First-principles data

Crystal & System & Functional & Remark & Result \\
\hline
free-standing (011) slab of antipolar orthorhombic (Pbca) Hf$_{0.5}$Zr$_{0.5}$O$_2$ with 8 cation layers & indexed on a 10.0 × 5.2 × 5.1 Å cell, Hf and Zr in alternate planes, with 3 H2O taken up on each face per 73 Å² cell & r2SCAN on r2SCAN+rVV10 geometries & the same calculation in r2SCAN+rVV10 missed its lab check & specific surface energy (mean of both faces, relative to the crystal and free H2O at 0 K) 0.52 J/m²; reaction energy per H$_2$O taken up by the bare film (negative if exothermic) -1.955 eV \\
free-standing (001) slab of tetragonal (P42/nmc) HfO$_2$ with 6 cation layers & indexed on a 3.6 × 3.6 × 5.2 Å cell, at +3% biaxial strain, bare & HSE06 on r2SCAN+rVV10 geometries & not checked against measurements; it may have no barrier to the lower form; only metastable & specific surface energy (mean of both faces, relative to the equally strained crystal) 0.99 J/m²; energy relative to the unstrained bulk monoclinic (P21/c) phase 544.3 meV per cation; magnitude of the vacuum-level step across the film 0.00 eV \\
a free-standing (100) film of 2 cation layers cut from α-PbO2-type (Pbcn) SnO2 & indexed on a 4.7 × 5.7 × 5.2 Å cell, bare & r2SCAN on r2SCAN+rVV10 geometries & not checked against measurements & specific surface energy (mean of both faces) 1.83 J/m²; formation energy from the bulk rutile polymorph (P42/mnm) 1764.0 meV per cation; excess energy of the underlying bulk polymorph over bulk rutile (P42/mnm) 50.4 meV per cation; magnitude of the vacuum-level step across the film 0.00 eV \\
P-3m1 hexagonal La$_2$O$_3$ (0001) film, free-standing, 4 cation layers & indexed on a 3.9 × 3.9 × 6.1 Å cell, 2×2 cell, with 1 H2O taken up on each face per 53 Å² cell & HSE06 on r2SCAN+rVV10 geometries & the same calculation in r2SCAN+rVV10 missed its lab check; it may have no barrier to the lower form; only metastable & specific surface energy (mean of both faces, relative to the crystal and free H2O at 0 K) 0.47 J/m²; reaction energy per H$_2$O taken up by the bare film (negative if exothermic) -0.833 eV \\
free-standing (210) slab of antipolar orthorhombic (Pbca) ZrO$_2$ with 12 cation layers & indexed on a 10.1 × 5.3 × 5.1 Å cell, bare & r2SCAN on r2SCAN+rVV10 geometries & not checked against measurements & specific surface energy (mean of both faces) 1.64 J/m²; energy difference E − E$_m$ (m: bulk monoclinic P21/c phase) 354.8 meV per cation; ΔE$_{bulk}$ of the parent phase relative to the m-phase (P21/c) 39.8 meV per cation; magnitude of the vacuum-level step across the film 0.00 eV \\
unsupported w-GaN(10$\bar{1}$0) film (P6_3mc, 6 cation layers) & 2×1 cell, bare & PBEsol on r2SCAN+rVV10 geometries & not checked against measurements & specific surface energy (mean of both faces) 1.77 J/m²; total energy with respect to the bulk wurtzite structure (space group P63mc) 304.4 meV per cation; magnitude of the vacuum-level step across the film 0.00 eV \\
WSi2 & (4 3 -1) surface, C11b structure, unreconstructed, vicinal to (110), lowest-energy edge termination in PBEsol at midway chemical potentials, whose least coordinated atom is Si with 5 neighbours, stoichiometric & r2SCAN+rVV10 on rescaled PBEsol geometries & not checked against measurements & specific surface energy 2.78 J/m² \\
freestanding (010) film of orthorhombic TiO$_2$ (brookite, space group Pbca) with a thickness of 6 cation layers & indexed on a 9.2 × 5.4 × 5.1 Å cell, with 2 HF taken up on each face per 47 Å² cell & r2SCAN+rVV10 & not checked against measurements & specific surface energy (mean of both faces, relative to the crystal and free HF at 0 K) 0.16 J/m²; reaction energy per HF taken up by the bare film (negative if exothermic) -1.648 eV \\
freestanding (111)-oriented cubic fluorite CeO$_2$ (Fm-3m) film 5 cation layers thick & at -2% biaxial strain, bare & r2SCAN+rVV10 & not checked against measurements & specific surface energy (mean of both faces, relative to the equally strained crystal) 0.95 J/m²; energy relative to the bulk cubic (fluorite, Fm-3m) phase without strain 317.9 meV per cation; energy of the equally strained crystal that it was cut from relative to the bulk cubic (fluorite, Fm-3m) phase without strain 26.5 meV per cation; magnitude of the vacuum-level step across the film 0.00 eV \\
isolated slab of 10 cation layers cleaved from bulk α-Ga$_2$O$_3$ (corundum, R$\bar{3}$c) along the (10$\bar{1}$0) plane & indexed on a 5.0 × 5.0 × 13.4 Å cell, with 3 H2O taken up on each face per 67 Å² cell & r2SCAN on r2SCAN+rVV10 geometries & the same calculation in r2SCAN+rVV10 missed its lab check & specific surface energy (mean of both faces, relative to the crystal and free H2O at 0 K) 0.52 J/m²; reaction energy per H$_2$O taken up by the bare film (negative if exothermic) -1.743 eV \\